DFT results

Formula & Symmetry & Case & Theory & Remark & Result & measured \\
\hline
Ir7Ta & No. 225 & neutral H interstitial (H_{i}), Ir-rich case, periodic cell with 32 atoms & PET-OMAD-S (machine-learned potential) & - & formation enthalpy 0.77 eV & - \\
MoAs & No. 187 & (11-20) facet, d_slab = 10.0 Å & DFT-LDA & doubtful: it includes the strain energy of another functional's geometry & surface energy 2.23 J/m^2 & - \\
Fe8Ta3Mg & No. 8 & neutral O interstitial (O_{i}), 36-site supercell & HSE & - & cell spin magnetic moment 52.16 Bohr magnetons; highest spin magnetic moment among all atomic sites 2.929 Bohr magnetons & - \\
La2Pt2Pd4B & I4/mmm & Zn substituting for Pt, 1 in 8 & r²SCAN & - & a-axis length 6.123 Å; lattice constant c 8.441 Å; average distance from the dopant site to its nearest neighbor 2.234 Å; lattice volume change on a per-atom basis 0.246 % & - \\
α-GeTe & - & Pb on the Ge site (Pb_{Ge}), 1 in every 27 substituted & AM05 & - & theoretical largest energy gap near the Fermi level 0.476 eV; theoretical E_gap (HOMO-LUMO) 0.476 eV & undoped GeTe (R3m): optical gap = 0.8 eV (crystalline, approximate absorption edge, probably Burstein-shifted above the true gap) \\
W5Nb3 & No. 229 & - & TM & - & electronic density of states near the Fermi level (within about 0.4 eV) 0.539 states/eV per atom & - \\
Al4CdAs4Se & No. 160 & (11-20) facet, d_slab = 8.1 Å & r²SCAN & - & surface energy 0.71 J/m^2 & - \\
AuPd2Hf & No. 123 & (110) facet, d_slab = 7.3 Å & HSE & - & electronic density of states near the Fermi level (within about 0.2 eV) 0.370 states/eV per atom & - \\
HgGeS & No. 31 & - & HSE & - & theoretical E_gap 0.00 eV & - \\
Zr3Hf2ScN6 & No. 12 & (010) facet, d_slab = 14.4 Å & GGA-PBEsol & - & electronic density of states near the Fermi level (within about 0.2 eV) 0.364 states/eV per atom & - \\
Hf2CN & No. 129 & (110) facet, d_slab = 9.1 Å & GGA-PBEsol & - & electronic density of states near the Fermi level (within about 0.2 eV) 0.144 states/eV per atom & - \\
CaO2 & - & (001) film, about 14 Å thick, with Mg for the outermost Ca & r²SCAN & - & E_vac − E_CBM 3.25 eV & - \\
tetragonal AlNaH4 & - & (101) facet, d_slab = 4.5 Å & HSE & - & theoretical E_gap 5.97 eV & - \\
InCu2IrSc4 & No. 166 & (11-20) facet, d_slab = 9.3 Å & r²SCAN & - & vacuum work function 3.63 eV & - \\
ordered In0.4Al0.6N & No. 5 & (100) facet, d_slab = 14.6 Å & AM05 & doubtful: it includes the strain energy of another functional's geometry & surface energy 2.72 J/m^2 & - \\
Al3PAs2 & No. 44 & - & PET-OMAD-S (machine-learned potential) & - & mean atomic volume 22.0 Å^3/atom & - \\